Calculated properties

When HfO2:(Mg,Nb) in the polar Pca2₁ phase, on 3.12% and 6.25% of cation sites respectively (σ = 0, Hf29Nb2MgO64 SQS (one configuration), monodomain, direction 1 = longest axis, direction 3 = +P defined from the fluorite structure) is calculated with HSE06 (remark: not checked against measurements), the piezoelectric modulus d33 is -1.6 pm/V, the piezoelectric modulus d31 is -5.3 pm/V, the piezoelectric modulus d32 is -1.5 pm/V, the piezoelectric modulus d15 is -4.2 pm/V, the piezoelectric modulus d24 is 5.9 pm/V and the effective thin-film piezoelectric constant d33,f, clamped in plane, along c is -3.34 pm/V. We ran LDA on As-doped wurtzite GaN (4.17% anion substitution) (unstrained single-domain Ga48N46As2 supercell) (remark: the same calculation in r2SCAN+rVV10 missed its lab check) and found that its piezoelectric modulus d33 is 2.8 pm/V, its piezoelectric modulus d31 is -1.4 pm/V, its piezoelectric modulus d15 is -3.1 pm/V and its effective thin-film piezoelectric constant d33,f, clamped in plane, along c is 2.12 pm/V. We ran r²SCAN on polar orthorhombic (Pca21) ZrO2 with La on 12.5% of the cation sites and W on 6.25% of the cation sites (stress-free, one quasi-random Zr26La4W2O64 cell, single domain, axis 1 the long one and 3 along the polarization as counted from fluorite) (remark: not checked against measurements) and found that its piezoelectric modulus d33 is -4.5 pm/V, its piezoelectric modulus d31 is -11.2 pm/V, its piezoelectric modulus d32 is 0.7 pm/V, its piezoelectric modulus d15 is -6.7 pm/V, its piezoelectric modulus d24 is 7.0 pm/V and its effective thin-film piezoelectric constant d33,f, clamped in plane, along c is -6.63 pm/V. When polar orthorhombic (Pca21) HfO2 with La on 6.25% of the cation sites and compensating vacancies on 1.56% of the O sites, with the dopants filling adjacent cation planes in turn, normal to the polar phase's c axis (stress-free, Hf30La2O63 cell, single domain, axis 1 the long one and 3 along the polarization as counted from fluorite) is calculated with r2SCAN+rVV10 (remark: not checked against measurements), the piezoelectric modulus d33 is -2.6 pm/V, the piezoelectric modulus d31 is -2.7 pm/V, the piezoelectric modulus d32 is -2.2 pm/V, the piezoelectric modulus d15 is -2.8 pm/V, the piezoelectric modulus d24 is 7.1 pm/V and the effective thin-film piezoelectric constant d33,f, clamped in plane, along c is -4.15 pm/V.